| crystal | space group | case | theory | remark | result |
|---|---|---|---|---|---|
| S₂Te₂VW | - | two-dimensional structure | DFT-LDA | - | density of states within about 0.2 eV of the Fermi energy 0.628 states/eV per atom; max. atomic spin moment m_s 0.003 Bohr magnetons |
| InAu3O2 | Pmma | +2.25% uniaxial strain along [001] | DFT-LDA | - | density of states within about 0.4 eV of the Fermi energy 0.192 states/eV per atom |
| HfMoTi2O8 | P422 | - | GGA-PBE | - | mean atomic volume 10 A^3/atom |
| O₆Pb₂TiZr | Amm2, no. 38 | -2.25% biaxial strain in (001), no Poisson relaxation | PBE+U | - | effective mass of electrons 0.32 mₑ |
| HfVPtSe6 | P3m1 | - | DFT-LDA | - | net magnetic moment μ 0.1 μ_B/atom |
| SnSi3 | P-4m2 | +2.25% uniaxial strain along [110] | GFN1-xTB (tight binding) | - | mean atomic volume 24 A^3/atom |
| matlockite-type BaFI | P4/nmm, no. 129 | -0.8% [100] uniaxial strain | GGA-PBEsol | without LO-TO splitting | highest-frequency Γ mode without LO–TO splitting 245 cm^-1 |
| Ge₅N₈Si | F4̄3m, no. 216 | +1.5% [111] uniaxial strain | GGA-PBEsol | doubtful | hole eff. mass (directional harmonic avg.) 0.698 mₑ |